We ran DFT-LDA on Zn₃Sn₅ (Pmmm) (remark: doubtful) and found that its density of states within about 0.2 eV of the Fermi level is 0.380 states/eV per atom. We ran HSE06 hybrid DFT on Hf3NbCN3 (Amm2) (-0.5% biaxial strain in the (001) plane) and found that its density of states within about 0.2 eV of the Fermi level is 0.248 states/eV per atom, its energy relative to the unstrained cell is 1.228 meV/atom and its mean in-plane stress, positive in tension is -3.549 GPa. We ran WC on MnP-type IrSi (Pnma) (+1.5% biaxial strain in the (001) plane) and found that its density of states within about 0.2 eV of the Fermi level is 0.482 states/eV per atom. When Pd3Au2Ga2 (C2/m) (-3% uniaxial strain along [001], other dimensions held) is calculated with HSE06 hybrid DFT, the density of states within about 0.2 eV of the Fermi level is 0.260 states/eV per atom, the energy relative to the unstrained cell is 7.471 meV/atom and the uniaxial stress, positive in tension is -5.150 GPa.